ZnCdHgO3 (P1) by PBEsol+D3(BJ) (remark: doubtful: it includes the strain energy of another functional's geometry) => energy of mixing from ZnCd2O3 and ZnHg2O3 in the Cc structure -0.029 meV/atom